r²SCAN run on Mg3Rh3Ga [#107] finished: ΔH_f = -0.57 eV per atom